{"compound": "amorphous Si3N4 with 4.3 NH2 and 4.3 NH per nm²", "system": "reaction N-H* + Ru(EtCp)2 → N-Ru(EtCp)* + EtCpH (Ru(EtCp)2 = bis(ethylcyclopentadienyl)ruthenium) at a full inhibitor layer of acetylacetone (enol) (bound by Hacac + NH2* → C5H7O2* + NH3; 3.4 per nm²), 1.16 nm² cell, gas at 10 Pa", "method": "transition-state theory on ωB97M-V//r²SCAN+rVV10", "remark": "not checked against measurements; from a constrained structure, not a true saddle; its edge-sharing tetrahedra may be unusually reactive; one patch of a glass that a learned potential made; the final products' energy is unknown; the slab has a lower form; with estimated vibrations", "log10 of the net rate per site in s⁻¹, ignoring competing reactions (150 °C)": -71.3, "log10 of the net rate per site in s⁻¹, ignoring competing reactions (250 °C)": -57.9, "log10 of the net rate per site in s⁻¹, ignoring competing reactions (350 °C)": -48.9}